Simulation summary

crystal  symmetry  case  method  remark  result
β-Si₃N₄  -  carbon–hydrogen defect pair (C_Si–Hᵢ), charge -1, Cs symmetry, local vibrational mode: the highest of 4 found about its light atoms, mainly a stretch of C-H  DFT-r2SCAN  the defect has a further local mode, which wasn't calculated  anharmonic fundamental wavenumber (along this mode alone) 2882 cm-1; anharmonic first-overtone wavenumber 5623 cm-1; anharmonic fundamental wavenumber (with D in place of H) 2148 cm-1; anharmonic H/D wavenumber ratio 1.342; anharmonic change of the wavenumber (from the harmonic one) -4.7 %
2H-MoS2  P63/mmc  N on S's site next to interstitial H, 2H polytype, at the measured lattice, charge 0, C3v symmetry, local vibrational mode: the highest of 5, mainly a stretch of N-H  DFT-r2SCAN  -  anharmonic fundamental wavenumber (along this mode alone) 3299 cm-1; anharmonic first-overtone wavenumber 6444 cm-1; anharmonic fundamental wavenumber (with D in place of H) 2445 cm-1; anharmonic H/D wavenumber ratio 1.350; anharmonic change of the wavenumber (from the harmonic one) -4.4 %
diamond cubic Si  Fd-3m  S on Si's site next to interstitial H, charge +1, C3v symmetry, local vibrational mode: the highest of 2, mainly a stretch of Si-H  DFT-r2SCAN  -  anharmonic fundamental wavenumber (along this mode alone) 1888 cm-1; anharmonic first-overtone wavenumber 3687 cm-1; anharmonic fundamental wavenumber (with D in place of H) 1374 cm-1; anharmonic H/D wavenumber ratio 1.375; anharmonic change of the wavenumber (from the harmonic one) -4.5 %
h-BN  P6₃/mmc, #194  carbon–hydrogen defect pair (C_N–Hᵢ), at the measured lattice, charge 0, C3v symmetry, local vibrational mode: the only one, mainly a stretch of C-H  DFT-r2SCAN  -  anharmonic fundamental wavenumber (along this mode alone) 2844 cm-1; anharmonic first-overtone wavenumber 5568 cm-1; anharmonic fundamental wavenumber (with D in place of H) 2100 cm-1; anharmonic H/D wavenumber ratio 1.354; anharmonic change of the wavenumber (from the harmonic one) -4.1 %
zinc-blende GaAs  F-43m  N on As's site next to interstitial H, charge +1, C3v symmetry, local vibrational mode: the highest of 4, mainly a stretch of N-H  DFT-r2SCAN  -  anharmonic fundamental wavenumber (along this mode alone) 3155 cm-1; anharmonic first-overtone wavenumber 6137 cm-1; anharmonic fundamental wavenumber (with D in place of H) 2337 cm-1; anharmonic H/D wavenumber ratio 1.350; anharmonic change of the wavenumber (from the harmonic one) -4.9 %
beta-Ga₂O₃  -  hydrogen–hydrogen defect pair (Hᵢ–Hᵢ), charge 0, Cs symmetry, local vibrational mode: the highest of 4, mainly a stretch of H-H  DFT-r2SCAN  the structure may be metastable in r2SCAN  anharmonic fundamental wavenumber (along this mode alone) 4169 cm-1; anharmonic first-overtone wavenumber 8113 cm-1; anharmonic fundamental wavenumber (with D in place of both H) 2996 cm-1; anharmonic H/D wavenumber ratio 1.391; anharmonic change of the wavenumber (from the harmonic one) -5.1 %
indium gallium zinc oxide (InGaZnO₄)  P2/m, #10  fluorine–hydrogen defect pair (Fᵢ–Hᵢ), Ga and Zn ordered in rows, charge 0, C1 symmetry, local vibrational mode: the highest of 6, mainly a stretch of O-H  DFT-r2SCAN  -  anharmonic fundamental wavenumber (along this mode alone) 3428 cm-1; anharmonic first-overtone wavenumber 6638 cm-1; anharmonic fundamental wavenumber (with D in place of H) 2537 cm-1; anharmonic H/D wavenumber ratio 1.351; anharmonic change of the wavenumber (from the harmonic one) -5.5 %
zinc-blende SiGe  F-43m  interstitial H next to interstitial O, an ordered alloy, charge +1, C1 symmetry, local vibrational mode: the highest of 5 found about its light atoms, mainly a stretch of O-H  DFT-r2SCAN  further local modes may be missing  anharmonic fundamental wavenumber (along this mode alone) 3136 cm-1; anharmonic first-overtone wavenumber 5948 cm-1; anharmonic fundamental wavenumber (with D in place of H) 2342 cm-1; anharmonic H/D wavenumber ratio 1.339; anharmonic change of the wavenumber (from the harmonic one) -8.2 %